{"compound": "triclinic RuN4", "space_group": "No. 2", "method": "HSE06", "formation energy per atom [eV/atom]": 0.61}
{"compound": "HfZrTaSe6", "space_group": "P3m1", "method": "r2SCAN+D3(BJ)", "formation energy per atom [eV/atom]": -1.32}
{"compound": "hexagonal Ti2AlO", "space_group": "No. 194", "method": "HSE06", "formation energy per atom [eV/atom]": -1.52}
{"compound": "Sc3Rh2Pt", "space_group": "P4/mmm", "method": "MS-PBEl", "formation energy per atom [eV/atom]": -1.10}
{"compound": "hexagonal Sn3SiC4", "space_group": "No. 187", "method": "mBEEF", "remark": "doubtful: it includes the strain energy of another functional's geometry", "formation energy per atom [eV/atom]": 1.20}
{"compound": "tetragonal RuCo3Al4", "space_group": "No. 123", "method": "WC", "remark": "doubtful: it includes the strain energy of another functional's geometry", "formation energy per atom [eV/atom]": -0.61}
{"compound": "Si2CGe", "space_group": "C2/m", "method": "r²SCAN", "remark": "doubtful: a label or description may not fit the structure that was computed", "formation energy per atom [eV/atom]": 1.08}
{"compound": "CuSn2", "space_group": "Fm-3m", "method": "vdW-DF-C09", "formation energy per atom [eV/atom]": 0.06}
{"compound": "tetragonal Ti2Ge", "space_group": "No. 140", "method": "PET-OMat-S (machine-learned potential)", "formation energy per atom [eV/atom]": -0.56}
{"compound": "monoclinic HfTaV2C4", "space_group": "No. 12", "method": "SCAN", "remark": "doubtful: it includes the strain energy of another functional's geometry", "formation energy per atom [eV/atom]": -0.67}
{"compound": "Cs2NaYbF6", "space_group": "Fm-3m", "method": "SevenNet-0 (machine-learned potential)", "formation energy per atom [eV/atom]": -2.88}
{"compound": "hexagonal TaAl2C2", "space_group": "No. 194", "method": "LDA", "remark": "doubtful: it includes the strain energy of another functional's geometry", "formation energy per atom [eV/atom]": -0.22}